At the DFT-r2SCAN level, Co2Ir3 in R-3m shows a V/N of 13.1 A^3/atom.
At the DFT-r2SCAN level, BaNi3Sn2 in P63/mmc shows a D(E_F) with spin-orbit interaction of 0.62 per eV per atom.
At the DFT-r2SCAN level, Sc₄CoPdCu₂ in R3̄m shows a product of resistivity and electron mean free path along the least favourable axis of 23.1 ×10⁻¹⁶ Ω m².
At the r²SCAN+rVV10 shifted to the HSE06 gap level, Ba₂Ca₃Sb₄ in P2₁/c shows a n at 589 nm along the indicatrix axis 38° from the crystallographic c axis of 3.71, a n (E ∥ b, λ = 589 nm) of 4.06 and a n (λ = 589 nm, E at 20° to a) of 4.80.
According to DFT-r2SCAN, SrAu₂Zn₉ in I4₁/amd has a D(E_F) with spin-orbit interaction of 0.30 per eV per atom.
At the DFT-r2SCAN level, Li₂PuCl₆ in P4₂/mnm shows a size of the spin moment per plutonium atom with spin-orbit interaction included of 3.67 μB and a net spin moment μ_S from a spin-orbit calculation of 3.84 μB per formula unit.
According to r²SCAN+U, Co₃MnO₈ in P6₃mc has a shear modulus G of 90.0 GPa, a Young's modulus of 228 GPa, a Poisson ratio (ν) of 0.26, a ρ of 5.22 g/cc, a bulk modulus −V(∂P/∂V) of 158 GPa and a universal anisotropy factor A_U of 0.12.
At the r²SCAN+rVV10 level, LaPd₂Bi₂ in P4/nmm shows an interband contribution to ε_2 at 3 eV of 11 and an interband contribution to ε_2 at 5 eV of 8.3.
At the r²SCAN+rVV10 level, KCmCl₄ in P1̄ shows a size of the spin moment μ_S per curium atom with spin-orbit interaction included of 6.49 μB.
At the DFT-r2SCAN level, La₂PdAu₂ in C2/m shows a compression modulus of 64 GPa.
According to DFT-r2SCAN, Na₄Zr₅O₁₂ in P3̄m1 has a V/N of 14.3 A^3/atom.
At the r²SCAN+rVV10 level, Y₃SbS in Pnma shows a net spin moment μ_S from a spin-orbit calculation of 0.46 μB per formula unit.